DFT results

We ran r²SCAN on amorphous Co83Zr10Ta7 (remark: a learned potential made the glass; some cells are partly ordered; this method failed its lab check) and found that its vibrational thermal conductivity at 300 K is 0.79 W/(m K). When a-Co₀.₆₇Fe₀.₂₁Hf₀.₁₂ is calculated with r²SCAN (remark: a learned potential made the glass; some cells are partly ordered; this method failed its lab check), the vibrational thermal conductivity at 300 K is 0.73 W/(m K). When a-Fe₀.₆₉P₀.₂₄B₀.₀₇ is calculated with r²SCAN (remark: a learned potential made the glass; this method failed its lab check), the vibrational thermal conductivity at 300 K is 0.80 W/(m K). We ran r²SCAN on amorphous Cu55B16Zr16Co13 (remark: a learned potential made the glass; this method failed its lab check) and found that its vibrational thermal conductivity at 300 K is 0.72 W/(m K). When a-Co₀.₇₂B₀.₂₃Ta₀.₀₅ is calculated with r²SCAN (remark: a learned potential made the glass; this method failed its lab check), the vibrational thermal conductivity at 300 K is 0.80 W/(m K). When a-Fe₀.₈₄B₀.₁Ni₀.₀₆ is calculated with r²SCAN (remark: a learned potential made the glass; this method failed its lab check), the vibrational thermal conductivity at 300 K is 0.98 W/(m K). We ran r²SCAN on a-Fe₀.₅₁B₀.₂₆Co₀.₁₂P₀.₁₁ (remark: a learned potential made the glass; this method failed its lab check) and found that its vibrational thermal conductivity at 300 K is 0.79 W/(m K). We ran r²SCAN on amorphous Fe80P11Co9 (remark: a learned potential made the glass; this method failed its lab check) and found that its vibrational thermal conductivity at 300 K is 0.90 W/(m K). We ran r²SCAN on a-Co₀.₅₅Fe₀.₂₅B₀.₁Ti₀.₁ (remark: a learned potential made the glass; this method failed its lab check) and found that its vibrational thermal conductivity at 300 K is 0.95 W/(m K). We ran r²SCAN on a-Co₀.₈₂Hf₀.₁₈ (remark: a learned potential made the glass; some cells are partly ordered; this method failed its lab check) and found that its vibrational thermal conductivity at 300 K is 0.64 W/(m K). We ran r²SCAN on a-Fe₀.₇₆Co₀.₁₄B₀.₁ (remark: a learned potential made the glass; some cells are partly ordered; this method failed its lab check) and found that its vibrational thermal conductivity at 300 K is 1 W/(m K). We ran r²SCAN on a-Fe₀.₄₈Co₀.₄P₀.₁₂ (remark: a learned potential made the glass; this method failed its lab check) and found that its vibrational thermal conductivity at 300 K is 0.97 W/(m K).